Task: estimate the r²SCAN result for Sc3Ga4Al2 (space group C2/m).
Answer: states at the Fermi level per eV per atom of its element (Sc 3d) 0.64, states at the Fermi level per eV per atom of its element (Ga 4s) 0.031, states at the Fermi level per eV per atom of its element (Ga 4p) 0.17 and states at the Fermi level per eV per atom of its element (Al 3p) 0.13

Q: What does r²SCAN give for Mn3Pd5Sn2 (space group R-3m)?
A: The mean Bader charge (Mn) is 0.87 e, the mean Bader charge (Pd) is -0.73 e and the mean Bader charge (Sn) is 0.51 e.